Computed values

β-Si₃N₄(0001) terminated with 6.0 Cl/nm² and 6.0 NH/nm², reaction Cl* + HfCp(NMe2)3 → NMe2* + Hf(C5H5)Cl(NMe2)2 (HfCp(NMe2)3 = (cyclopentadienyl)tris(dimethylamido)hafnium), 1.50 nm² cell by r2SCAN+rVV10 → atoms-in-molecules (AIM) charge of the reacting Si atom at the transition state 3.05 e, atoms-in-molecules (AIM) charge of the reacting Cl atom at the transition state -0.75 e, atoms-in-molecules (AIM) charge of the reacting Hf atom at the transition state 2.35 e, atoms-in-molecules (AIM) charge of the reacting N atom at the transition state -1.24 e
dried amorphous SiO2, with strained, exposed Si and 1.4 free OH per nm², reaction Hf(MeCp)2Me(OMe) → Hf(MeCp)2(OMe)* + Me* (opening one of the surface's Si-O bonds; Hf(MeCp)2Me(OMe) = methoxo(methyl)bis(methylcyclopentadienyl)hafnium), 1.45 nm² cell by r2SCAN+rVV10 (remark: one patch of a glass that a learned potential made; the slab has a lower form) → atoms-in-molecules (AIM) charge of the reacting Si atom at the transition state 3.30 e, atoms-in-molecules (AIM) charge of the reacting O atom at the transition state -1.63 e, atoms-in-molecules (AIM) charge of the reacting Hf atom at the transition state 2.29 e, atoms-in-molecules (AIM) charge of the reacting C atom at the transition state -0.54 e